DFT results

Compound & Space group & Case & Method & Remark & Formation energy [eV per atom] \\
\hline
In$_2$Al$_4$As$_3$P$_3$ & P3m1, No. 156 & - & PET-OMat-S (machine-learned potential) & - & -0.40 \\
ordered W$_{0.5}$Mo$_{0.5}$S$_2$ & C2/m, No. 12 & - & PBE+D3(BJ) & - & -0.98 \\
LiZnPTeSe3 & P1 & - & r2SCAN meta-GGA & doubtful: it includes the strain energy of another functional's geometry & -0.54 \\
ordered InTe$_{0.5}$Se$_{0.5}$ & Pmn2$_1$, No. 31 & - & PBEsol+D3(BJ) & doubtful: it includes the strain energy of another functional's geometry & -0.29 \\
AlI$_3$O$_9$ & P6$_3$, No. 173 & - & GGA-PBE & doubtful & -0.87 \\
ScInSe$_3$ & P3m1, No. 156 & - & optB88-vdW & doubtful: it includes the strain energy of another functional's geometry & -1.14 \\
CrAsSe$_4$ & P2/m, No. 10 & nanosheet, 1 ML & rev-vdW-DF2 & - & -0.15 \\
ZrSnSe$_2$S$_2$ & P2/m, No. 10 & nanosheet, 1 ML & DFT-LDA & doubtful: it includes the strain energy of another functional's geometry & -0.86 \\